the gas-phase dissociative ionization e⁻ + BMeBr2 → BBr2⁺ + CH3 + 2 e⁻
functional: r2SCAN-D4//ωB97X-D3(BJ)
remark: not checked against measurements
thermodynamic energy threshold E_thr at 0 K: 11.36 eV

gas-phase dissociative electron attachment e⁻ + SeMe(SiH3) → SeMe⁻ + SiH3
functional: r2SCAN-D4//ωB97X-D3(BJ)
remark: not checked against measurements
thermodynamic energy threshold E_thr at 0 K: 1.33 eV

the gas-phase dissociative ionization e⁻ + OsI → Os⁺ + I + 2 e⁻
functional: CCSD(T)//ωB97X-D3(BJ)
remark: not checked against measurements
thermodynamic energy threshold E_thr at 0 K: 10.55 eV

gas-phase ion-pair formation e⁻ + AlH2(SiMe3) → AlH(SiMe3)⁺ + H⁻ + e⁻
functional: r2SCAN-D4//ωB97X-D3(BJ)
remark: not checked against measurements
thermodynamic energy threshold E_thr at 0 K: 8.80 eV

the gas-phase dissociative ionization e⁻ + GeCl(OEt) → GeCl⁺ + OEt + 2 e⁻
functional: r2SCAN-D4//ωB97X-D3(BJ)
remark: not checked against measurements; a structure keeps a stray imaginary mode
thermodynamic energy threshold E_thr at 0 K: 11.23 eV

electron-induced loss of a singly charged chlorine cation from gas-phase CaCl2 leaving neutral CaCl and 2 free electrons
functional: r2SCAN-D4//ωB97X-D3(BJ)
remark: not checked against measurements
thermodynamic energy threshold E_thr at 0 K: 18.01 eV

dissociative (e,2e) reaction of gas-phase VH leading to H⁺ and atomic V
functional: B2GP-PLYP-D3(BJ)//ωB97X-D3(BJ)
remark: not checked against measurements; a ground state's spin is unsure
thermodynamic energy threshold E_thr at 0 K: 15.86 eV

the gas-phase dissociative electron attachment e⁻ + C5F12 → CF3CF2CF2CF2CF2 + F⁻, parent molecule: perfluoropentane
functional: r2SCAN-D4//ωB97X-D3(BJ)
remark: not checked against measurements
thermodynamic energy threshold E_thr at 0 K: 1.85 eV

AlF3⁻ + AlF3 product channel of electron attachment to [AlF3]2 in the gas phase
functional: ωB97M-V//ωB97X-D3(BJ)
remark: not checked against measurements
thermodynamic energy threshold E_thr at 0 K: 1.25 eV

the gas-phase dissociative ionization e⁻ + Hf(SiMe3)Cl3 → Hf(SiMe3)Cl2⁺ (rearranged) + Cl + 2 e⁻
functional: B2GP-PLYP-D3(BJ)//ωB97X-D3(BJ)
remark: not checked against measurements
thermodynamic energy threshold E_thr at 0 K: 11.62 eV

Cl⁻ + Te(NCO)⁺ ion-pair channel of gas-phase TeCl(NCO) under electron impact
functional: ωB97M-V//ωB97X-D3(BJ)
remark: not checked against measurements
thermodynamic energy threshold E_thr at 0 K: 7.69 eV

the gas-phase dissociative electron attachment e⁻ + RuF2(NH2) → RuF(NH2) + F⁻
functional: ωB97M-V//ωB97X-D3(BJ)
remark: not checked against measurements; a ground state's spin is unsure
thermodynamic energy threshold E_thr at 0 K: 0.65 eV